Calculated properties

[BEEF-vdW] ordered Ta0.5Nb0.5B2 [P6/mmm, hexagonal], superlattice with a 1 + 1 repeat: mean density of states in a window of roughly ±0.4 eV centred on E_F = 0.340 states/eV per atom, G_H = 204.7 GPa, polycrystalline Young's modulus (Hill) = 499.4 GPa, c11 = 598.1 GPa, c13 = 193.2 GPa, c33 = 444.9 GPa
[LDA] PdAu [R-3m, rhombohedral], superlattice with a 4 + 4 repeat: mean density of states in a window of roughly ±0.4 eV centred on E_F = 0.865 states/eV per atom